Computed values

HSE06 hybrid DFT gives FeNbRu2 in P4/mmm a calculated bandgap of 0.00 eV.